First-principles data

Task: estimate the DFT (r2SCAN) result for CaPtSbO6 (space group P-31c).
Answer: ρλ figure of merit along the worst transport axis 44.0 ×10⁻¹⁶ Ω m² and transport spin polarisation -100 %

Task: estimate the DFT (r2SCAN) result for the Zr-Ru compound Zr13Ru2 (space group P-1).
Answer: ρλ figure of merit along the worst transport axis 32.3 ×10⁻¹⁶ Ω m²

Task: estimate the DFT (r2SCAN) result for MnAl2Si (manganese aluminum silicide) (space group P63/mmc).
Answer: ρλ figure of merit along the worst transport axis 48.7 ×10⁻¹⁶ Ω m²

Task: estimate the DFT (r2SCAN) result for Pd2Au3Zn4 (space group C2/m).
Answer: ρλ figure of merit along the worst transport axis 14.7 ×10⁻¹⁶ Ω m²

Q: What does DFT (r2SCAN) give for the Sr-Pd-Cu-Ga compound SrPdCuGa (space group R3m)?
A: The ρλ figure of merit along the worst transport axis is 37.5 ×10⁻¹⁶ Ω m².

Task: estimate the DFT (r2SCAN) result for Ni5Al3Si2 (nickel aluminum silicide) (space group Cmcm).
Answer: ρλ figure of merit along the worst transport axis 26.4 ×10⁻¹⁶ Ω m²

Q: What does DFT (r2SCAN) give for Ni3Rh4Ir2 (space group C2/m)?
A: The ρλ figure of merit along the worst transport axis is 8.19 ×10⁻¹⁶ Ω m² and the transport spin polarisation is -24 %.

Task: estimate the DFT (r2SCAN) result for the Ba-Cu-Ga compound Ba3CuGa2 (space group C2/c).
Answer: ρλ figure of merit along the worst transport axis 66.3 ×10⁻¹⁶ Ω m²

Q: What does DFT (r2SCAN) give for Sc4Ag3Al (space group P4/mmm)?
A: The ρλ figure of merit along the worst transport axis is 23.9 ×10⁻¹⁶ Ω m².

Q: What does DFT (r2SCAN) give for IrCu2Zn8 (space group Immm)?
A: The ρλ figure of merit along the worst transport axis is 20.3 ×10⁻¹⁶ Ω m².

Q: What does DFT (r2SCAN) give for the V-Co-Pd-Pt compound VCoPdPt (space group I-4m2)?
A: The ρλ figure of merit along the worst transport axis is 16.7 ×10⁻¹⁶ Ω m² and the transport spin polarisation is 19 %.

Q: What does DFT (r2SCAN) give for the Ba-La-In compound Ba2LaIn3 (space group Cmmm)?
A: The ρλ figure of merit along the worst transport axis is 76.2 ×10⁻¹⁶ Ω m².